Computed values

formula	space group	functional	result
IrRhYLa	F-43m	DFT (r2SCAN)	5d orbital population per La atom (occupied states) 2.3; normalized first moment of the occupied La 5d projected density of states about EF -2.68 eV; 4f orbital population per La atom (occupied states) 0.2; normalized first moment of the occupied La 4f projected density of states about EF -1.93 eV; 4d orbital population per Y atom (occupied states) 1.9; normalized first moment of the occupied Y 4d projected density of states about EF -2.43 eV
Mg2Rh5GaP2	P4/mbm	DFT (r2SCAN)	3p orbital population per P atom (occupied states) 3.5; normalized first moment of the occupied P 3p projected density of states about EF -6.18 eV
PuLu2O6	Immm	r2SCAN+U	5d orbital population per Lu atom (occupied states) 1.1; VBM-referenced center of mass of the occupied Lu 5d partial DOS -3.35 eV; 4f orbital population per Lu atom (occupied states) 14; VBM-referenced center of mass of the occupied Lu 4f partial DOS -2.20 eV; 6d orbital population per Pu atom (occupied states) 1.4; VBM-referenced center of mass of the occupied Pu 6d partial DOS -4.11 eV
quadruple perovskite Fe4CdCu3O12	-	r2SCAN+U	2p orbital population per O atom (occupied states) 5.1; normalized first moment of the occupied O 2p projected density of states about EF -3.26 eV
Sn4AgCu3La2	P-4m2	DFT (r2SCAN)	4d orbital population per Ag atom (occupied states) 9.7; normalized first moment of the occupied Ag 4d projected density of states about EF -5.35 eV; 5s orbital population per Sn atom (occupied states) 1.4; normalized first moment of the occupied Sn 5s projected density of states about EF -7.56 eV; 5p orbital population per Sn atom (occupied states) 3.0; normalized first moment of the occupied Sn 5p projected density of states about EF -2.79 eV
NiP4	C2/m	DFT (r2SCAN)	3d orbital population per Ni atom (occupied states) 8.8; normalized first moment of the occupied Ni 3d projected density of states about EF -3.08 eV; 3p orbital population per P atom (occupied states) 3.4; normalized first moment of the occupied P 3p projected density of states about EF -5.37 eV
AuCs5I4	I4/m	r2SCAN+rVV10	5p orbital population per Cs atom (occupied states) 6.0; VBM-referenced center of mass of the occupied Cs 5p partial DOS -7.35 eV; 5d orbital population per Au atom (occupied states) 10; VBM-referenced center of mass of the occupied Au 5d partial DOS -0.97 eV; 5p orbital population per I atom (occupied states) 5.8; VBM-referenced center of mass of the occupied I 5p partial DOS -0.87 eV
C6H6N2O	P21/c	r2SCAN+rVV10	2p orbital population per C atom (occupied states) 2.7; VBM-referenced center of mass of the occupied C 2p partial DOS -4.69 eV; 1s orbital population per H atom (occupied states) 0.6; VBM-referenced center of mass of the occupied H 1s partial DOS -5.98 eV; 2p orbital population per O atom (occupied states) 4.7; VBM-referenced center of mass of the occupied O 2p partial DOS -2.31 eV
Ag2BaP2	I4/mmm	DFT (r2SCAN)	5p orbital population per Ba atom (occupied states) 6.0; normalized first moment of the occupied Ba 5p projected density of states about EF -14.14 eV; 4d orbital population per Ag atom (occupied states) 9.8; normalized first moment of the occupied Ag 4d projected density of states about EF -5.46 eV; 3p orbital population per P atom (occupied states) 4.2; normalized first moment of the occupied P 3p projected density of states about EF -3.89 eV
ZnTi4C2As	P-6m2	DFT (r2SCAN)	3d orbital population per Ti atom (occupied states) 2.9; normalized first moment of the occupied Ti 3d projected density of states about EF -2.34 eV; 3d orbital population per Zn atom (occupied states) 10; normalized first moment of the occupied Zn 3d projected density of states about EF -6.76 eV; 2p orbital population per C atom (occupied states) 3.4; normalized first moment of the occupied C 2p projected density of states about EF -3.40 eV
NpRb2O2Cl4	C2/m	r2SCAN+U	4p orbital population per Rb atom (occupied states) 6.0; VBM-referenced center of mass of the occupied Rb 4p partial DOS -8.53 eV; 6d orbital population per Np atom (occupied states) 1.8; VBM-referenced center of mass of the occupied Np 6d partial DOS -2.76 eV; 5f orbital population per Np atom (occupied states) 3.8; VBM-referenced center of mass of the occupied Np 5f partial DOS -1.34 eV
NH4FeMo2O8	Pnma	r2SCAN+U	2p orbital population per N atom (occupied states) 4.2; VBM-referenced center of mass of the occupied N 2p partial DOS -7.33 eV; 1s orbital population per H atom (occupied states) 0.4; VBM-referenced center of mass of the occupied H 1s partial DOS -7.34 eV; 3d orbital population per Fe atom (occupied states) 5.5; VBM-referenced center of mass of the occupied Fe 3d partial DOS -5.52 eV
LaMnAs2	P4/nmm	DFT (r2SCAN)	5d orbital population per La atom (occupied states) 2.1; 4f orbital population per La atom (occupied states) 0.2; normalized first moment of the occupied La 4f projected density of states about EF -2.11 eV; 3d orbital population per Mn atom (occupied states) 5.6; normalized first moment of the occupied Mn 3d projected density of states about EF -3.23 eV; 4s orbital population per As atom (occupied states) 1.6
TaTi4Ge3	I4/mcm	DFT (r2SCAN)	3d orbital population per Ti atom (occupied states) 2.9; normalized first moment of the occupied Ti 3d projected density of states about EF -1.54 eV; 5d orbital population per Ta atom (occupied states) 4.1; normalized first moment of the occupied Ta 5d projected density of states about EF -2.32 eV; 4s orbital population per Ge atom (occupied states) 1.4; normalized first moment of the occupied Ge 4s projected density of states about EF -9.23 eV
La2CoGaC	P4/mmm	DFT (r2SCAN)	4s orbital population per Ga atom (occupied states) 1.3; normalized first moment of the occupied Ga 4s projected density of states about EF -5.88 eV; 4p orbital population per Ga atom (occupied states) 2.0; normalized first moment of the occupied Ga 4p projected density of states about EF -1.34 eV; 2p orbital population per C atom (occupied states) 3.3; normalized first moment of the occupied C 2p projected density of states about EF -2.91 eV
MgIrPtAl	F-43m	DFT (r2SCAN)	5d orbital population per Ir atom (occupied states) 8.4; normalized first moment of the occupied Ir 5d projected density of states about EF -3.25 eV; 5d orbital population per Pt atom (occupied states) 9.2; normalized first moment of the occupied Pt 5d projected density of states about EF -4.47 eV; 3p orbital population per Al atom (occupied states) 2.5; normalized first moment of the occupied Al 3p projected density of states about EF -4.79 eV